Computed values

| Crystal | Symmetry | Theory | Result |
|---|---|---|---|
| BaAgIrF6 | P312 | r2SCAN shifted to the HSE06 gap | onset of direct absorption at 1 per μm 4.33 eV; computed onset above band gap 0.54 eV; onset of direct absorption at 10 per μm 5.81 eV; direct absorption at 589 nm 0.00 per μm; efficiency of an ideal solar cell 0.5 μm thick by direct absorption 0.0 % |
| Pt8Zn2Si | C2/m, monoclinic | r2SCAN meta-GGA | mean Bader charge (Pt) -0.41 e; mean Bader charge (Zn) 0.71 e; mean Bader charge (Si) 1.90 e |
| Mn5GaS8 | F-43m, cubic | r2SCAN meta-GGA | elastic constant (C11) 83.1 GPa; elastic constant (C12) 71.7 GPa; elastic constant (C44) 39.5 GPa |
| Y3Ir2AuZn3 | P-62m, hexagonal | r2SCAN meta-GGA | volume 19 Å³/atom |
| Na3Ba3AsP2 | P-62m, hexagonal | r2SCAN+rVV10 | hole mass (in the ab plane) 0.96 m_e; hole mass (along c) 0.21 m_e |
| Fe5Pt6Zn | C2/m, monoclinic | r2SCAN meta-GGA | volume 14 Å³/atom |
| Cs2RbPuO5 | Immm | r2SCAN shifted to the HSE06 gap | refractive index at 589 nm (along a) 2.05; refractive index at 589 nm (along b) 1.99; refractive index at 589 nm (along c) 2.03 |
| SrRuAl4 | Pmma, orthorhombic | r2SCAN meta-GGA | mean interband ε2 from 800 to 2500 nm 18 |